r2SCAN predicts that YScIn2N4 (R3m) (-1% uniaxial strain along [0001]) has a calculated electronic band gap of 1.59 eV. MACE-MPA-0 (machine-learned potential) predicts that rhombohedral Ti2SbS (R3m) has a mean atomic volume of 17.4 Å³ per atom. r2SCAN gives orthorhombic scandium zirconium nitride Sc3ZrN4 (Cmmm) a mean atomic volume of 11.5 Å³ per atom. PBEsol predicts that triclinic Mg5HgS2Se2Te2 (P1) has a lowest zone-center optical phonon frequency (negative if imaginary) of 36.26 cm⁻¹, a relative permittivity εr (electronic contribution, averaged over directions) of 5.711 and an orientationally averaged refractive index in the long-wavelength limit of 2.390. LDA predicts that orthorhombic MnPt intermetallic (Pmma) (remark: not the ground state; doubtful: it relaxed to a cell whose proportions differ from the given one's by over 8%) has a net magnetization of 0.22 μ_B/atom. r2SCAN gives IrAlS (Pmn21) a volumetric mass density of 8.540 g cm⁻³, an average nearest-neighbour interatomic distance of 2.349 Å, a cell parameter a of 2.920 Å, a lattice parameter b of 5.431 Å, a unit-cell edge length c of 6.162 Å and an avg. NN distance at the Al site (6 neighbors) of 2.637 Å. LDA gives tetragonal ordered BeSe0.5Te0.5 (I-42d) (remark: doubtful) an electron effective mass m* of 0.32 m₀. r2SCAN gives monoclinic copper bismuth manganese oxide CuBi2MnO6 (C2/m) (remark: not the ground state; doubtful: two programs disagree under PBEsol) a unit-cell edge length c of 5.086 Å. evGW0@r2SCAN predicts that cubic beryllium cadmium selenide BeCd3Se4 (P-43m) has a calculated electronic band gap of 2.21 eV. HSE06 gives Y2CuZnBi2O2 (P-4m2) a calculated electronic band gap of 0.00 eV. r2SCAN predicts that hexagonal lanthanum platinum antimonide LaPtSb (P63mc) has a (ρλ)_c of 116.6 10⁻¹⁶ Ω m². r2SCAN predicts that delafossite YCuO2 (R-3m) has a mean atomic volume of 15.3 Å³ per atom. r2SCAN+D3(BJ)-ATM predicts that hexagonal Ca2NI (P63/mmc) (ε_biax = +1% in the (10-10) plane) has a mean atomic volume of 22.7 Å³ per atom. optB88-vdW predicts that tetragonal Ir5Au intermetallic (P4/mmm) has a density of electronic states g(E) within roughly 0.2 eV on either side of the Fermi level of 1.013 states/eV per atom. optB88-vdW gives cubic tungsten selenide WSe3 (Im-3) a calculated electronic band gap of 0.00 eV. LDA gives tetragonal TaRu5Al4 intermetallic (P4/mmm) a density of electronic states g(E) within roughly 0.2 eV on either side of the Fermi level of 0.600 states/eV per atom. PET-OMAD-S (machine-learned potential) gives rhombohedral ZrNb4 intermetallic (R-3m) a ΔHf of 0.05 eV/atom. r2SCAN gives tetragonal TiMo5Ir2 intermetallic (P-4m2) a ΔHf of -0.25 eV/atom. SevenNet-l3i5 (machine-learned potential) predicts that gamma′-Ni3Al (ε_biax = +3.6% in the (110) plane) has a mean atomic volume of 11.8 Å³ per atom. r2SCAN gives rhombohedral beryllium mercury zinc telluride BeHg2Zn2Te5 (R3m) (remark: without LO-TO splitting) a highest phonon wavenumber at q = 0 (without LO–TO splitting) of 467 cm⁻¹. r2SCAN gives triclinic NaSr2InI2Br4 (P1) a relative permittivity εr (electronic contribution, averaged over directions) of 3.252 and an orientationally averaged refractive index in the long-wavelength limit of 1.803. MACE-MPA-0 (machine-learned potential) predicts that monoclinic scandium niobium selenide ScNbSe4 (C2/m) has a ΔHf of -0.95 eV/atom. LDA predicts that BaSbAsO6 (P312) (at 8 GPa) (remark: without LO-TO splitting) has a highest phonon wavenumber at q = 0 (without LO–TO splitting) of 727 cm⁻¹. SG4 gives CaPdAl6 (P4/mmm) (-0.8% biaxial strain in the (001) plane) a density of electronic states g(E) within roughly 0.2 eV on either side of the Fermi level of 0.297 states/eV per atom, an E_strain of 0.807 meV per atom and a mean in-plane normal stress in the tension-positive convention of -0.852 GPa.